DFT results

Formula	Space group	Case	Theory	Result
PdNb₂Se₆	C2/m	neutral selenium vacancy (VSe) (site 2 of 3), 27-atom cell	TASK	mean density of states in a window of roughly ±0.4 eV centred on E_F 0.199 states/eV per atom
(110)-oriented NaBaHgBi surface	F-43m	14.1 Å film	PBEsol+D3(BJ)	electron affinity 3.06 eV
Zn₇Al	Fm-3m	neutral aluminum vacancy (VAl), 32-atom cell	r²SCAN	average nearest-neighbor outward relaxation at the defect site -0.057 Å; maximum host-atom displacement 0.057 Å
orthorhombic magnesium silicon nitride	-	substitutional gold impurity at the silicon site (AuSi), 6.25% Au	r²SCAN	M_tot per cell 3 Bohr magnetons; highest spin magnetic moment among all atomic sites 0.652 Bohr magnetons